Computed values

amorphous Ga-Zn-O with Ga:Zn = 5:1, O atom (bonded to 2 Ga and 1 Zn; 3.05 Å from the defect) at interstitial H (charge -1; as H on metal; nearest metals Ga at 1.5 Å, Ga at 2.4 Å, Ga at 2.6 Å, Ga at 3.0 Å and Ga at 3.1 Å) by DFT-r2SCAN (remark: such values missed their lab check; a learned potential made the glass; usually not the lowest form at this charge) → oxygen-17 quadrupolar coupling C_Q 5.78 MHz, asymmetry parameter η of the electric field gradient tensor 0.20